## Mn2B3 (Cmcm), face: (0 1 0)
r2SCAN, with faces that a learned potential relaxed and DFT didn't results
nanoparticle formation energy ΔE_f at a size of 5 nm, using slab models relaxed only with a machine-learned interatomic potential: -0.192 eV atom⁻¹

## ZrNb3C4(01-18) surface (R-3m, #166)
r2SCAN meta-GGA results
O adsorption energy (r2SCAN): -0.182 eV

## chalcopyrite silver aluminum telluride
r2SCAN+rVV10 results
mass density: 5.35 g/cm³
energy relative to the most stable decomposition products: -35 meV/atom
cohesive energy (E_coh): 3.36 eV atom⁻¹

## CuGaSeS (I212121, #24)
r2SCAN meta-GGA results
bulk modulus K: 77 GPa

## Pd7Ag6 (R-3m), (0001) surface
r2SCAN meta-GGA results
specific surface energy: 1.12 J m⁻²

## Rh2SnGe (P21/c, #14)
r2SCAN meta-GGA results
calculated VBM–CBM gap: 0.00 eV

## TaNbW (Fmm2)
r2SCAN meta-GGA results
surface energy of the most stable facet and termination: 2.36 J m⁻²
Φ (lowest-energy face, lowest-energy termination): 4.73 eV

## FePd5As (P4/mmm, #123)
r2SCAN meta-GGA results
net spin moment: 0.00 μB per atom

## Na2Zn3F8 (C2/m, #12)
an optimally tuned hybrid (PBE-based, with a spin-orbit correction) results
calculated smallest vertical gap minus fundamental gap at the optimally tuned hybrid level: 0.16 eV

## Sb3AsS6 (Pmc21, #26), chlorine dopant on a sulfur site
the study of a defect (r2SCAN+rVV10, against HSE06's band edges) results
ΔH_f of the defect at E_F = E_VBM + E_g/2 in its most favorable growth limit: -0.15 eV

## TiNb2C3(10-12) surface (P-3m1, #164), slab: large
RPBE results
RPBE adsorption energy of H: 0.14 eV

## K2GeSe3 (P-1), (101) surface
the study of adsorption in HSE06 (starting from r2SCAN's structures) results
HSE06 adsorption energy of C: 5.06 eV

## zinc-blende aluminum arsenide (F-43m, #216)
derived from HSE06, and from the study of doping limits (r2SCAN, against HSE06's band edges) results
width of the Fermi-level window between the doping limits: 2.99 eV

## Y4CS3 (I4/mmm, #139)
r2SCAN meta-GGA results
A({001})/A_total from the Wulff construction: 25.2 %

## CsZn4P3 (P4/mmm, #123)
DD-r2SCANH with spin-orbit coupling results
calculated VBM–CBM gap: 0.99 eV

## Ni4Si (I4/m), (121) surface, no spin
r2SCAN meta-GGA results
work function φ: 5.13 eV